Within rev-vdW-DF2, SiH<sub>4</sub>* + Cl* → SiH<sub>3</sub>* + HCl* on Mo(110) (8.9 Cl/nm² precoverage) (A = 1.12 nm²) (remark: this method missed its lab check on clean surfaces' barriers; the layer rearranges into a higher form than its reference, and a lower one may exist; a lower path, on which other bonds change too, may exist; only an estimate, as no saddle converged) is found to have a reverse activation barrier from the separately adsorbed products of 1.11 eV. Within optB88-vdW//rev-vdW-DF2, the reaction H2* → 2 H* on Ru(0001) precovered with 2.9 tmm per nm² (1.02 nm² cell, tmm: trimethylenemethane) (remark: the same calculation in rev-vdW-DF2 missed its lab check on clean surfaces' barriers) is found to have a reverse activation barrier from the separately adsorbed products of 0.57 eV, a transition-state energy relative to the gas-phase reactant of -0.14 eV and a change in transition-state energy from the clean surface, with both energies relative to the gas of 0.25 eV. the reaction SiH4* → SiH3* + H* on Si-terminated C54-TiSi2(111) precovered with 10.3 Cl per nm² (1.36 nm² cell) was studied in optB88-vdW//rev-vdW-DF2 (remark: the same calculation in rev-vdW-DF2 missed its lab check on clean surfaces' barriers; the surface itself rearranges; the layer rearranges into a lower form than its reference; an adsorbed state may be short-lived; the layer has a lower arrangement that the search missed; counts from the reactant's rearranged layer; the top may be too high, as its layer is in a higher form than the reactant's; may include a further rebuilding of the surface), where its reverse activation barrier from the separately adsorbed products equals 0.89 eV. the transfer of one hydrogen atom from SiH<sub>2</sub>Cl<sub>2</sub>* to the surface, leaving SiHCl<sub>2</sub>*, on Cl-modified CoSi(100) (Co/Si-terminated, 8.5 preadsorbed Cl/nm²) (A = 1.17 nm²) was studied in RPBE//rev-vdW-DF2 (remark: the surface itself rearranges; the layer rearranges into a higher form than its reference, and a lower one may exist; the products may have a lower form, or attract; getting through the layer probably has a higher barrier; the top lies below the separated reactants or products), where its reverse activation barrier from the separately adsorbed products equals -0.24 eV. the reaction CO* → C* + O* on Rh(111) precovered with 4.0 CHC per nm² (A = 1.01 nm²) was studied in r2SCAN+rVV10//rev-vdW-DF2 (remark: the same calculation in rev-vdW-DF2 missed its lab check on clean surfaces' barriers; the surface itself rearranges; the layer rearranges into a lower form than its reference; the barrier may be too high, as the path starts above the reactants' lowest state; the layer rearranges into a higher form than its reference, and a lower one may exist; the slab's lower magnetic state isn't used), where its reverse activation barrier from the separately adsorbed products equals 1.99 eV. Within optB88-vdW//rev-vdW-DF2, the reaction IrF2* + H* → IrF* + HF* on Ir(211) precovered with 3.7 N per nm² (A = 1.09 nm²) (remark: the same calculation in rev-vdW-DF2 missed its lab check on clean surfaces' barriers) is found to have a reverse activation barrier from the separately adsorbed products of 0.57 eV and a change in transition-state energy from the clean surface, with both energies relative to the gas of 0.21 eV.